DFT results

matlockite-type SrFCl; GLLB-SC (remark: doubtful); hole mass (harmonic mean over directions) 1.896 m_e
Nb2O5 (P21/m, No. 11); PBE+D3(BJ) (remark: doubtful); hole mass (harmonic mean over directions) 3.719 m_e
NaBaSrO6Cl (F-43m); GGA-PBEsol (remark: doubtful); hole mass (harmonic mean over directions) 1.671 m_e
InAl2GaO6 (R3); SCAN (remark: doubtful); hole mass (harmonic mean over directions) 1.855 m_e
ordered SnS0.5Se1.5 (Pc, No. 7), two-dimensional (2D) nanosheet, 1 layer thick; rev-vdW-DF2; hole mass (harmonic mean over directions) 0.431 m_e
ordered Zr0.5Hf0.5Ge0.5Si0.5O4 (Pmmm, No. 47); GGA-PBE; hole mass (harmonic mean over directions) 2.712 m_e; shear modulus (Hill average) 100.4 GPa; Young's modulus (Hill average) 258.5 GPa; highest zone-centre vibration of the computed cell 865.8 cm⁻¹; Poisson's ratio (Hill average) 0.287; longitudinal speed of sound in a polycrystal 7.371 km/s
HfSi2O6 (C2, No. 5); GGA-PBEsol; hole mass (harmonic mean over directions) 3.782 m_e
InGaBAlP4 (Pm); PW91; hole mass (harmonic mean over directions) 0.259 m_e
CdPSe3 (R-3, No. 148), two-dimensional (2D) nanosheet, 1 layer thick; LDA; hole mass (harmonic mean over directions) 0.506 m_e
ordered Sc0.5Al0.5N (P-4m2, No. 115); GGA-PBE; hole mass (harmonic mean over directions) 1.946 m_e; highest zone-centre vibration of the computed cell 650.5 cm⁻¹; energy of mixing from AlN and ScN in the F-43m structure 106.2 meV/atom
AgAlCl4 (C2/m), sheet, 1 layer; PBE+D3; hole mass (harmonic mean over directions) 2.190 m_e
GeHf2SnSi2N8 (Pm); GGA-PBEsol (remark: doubtful); hole mass (harmonic mean over directions) 1.584 m_e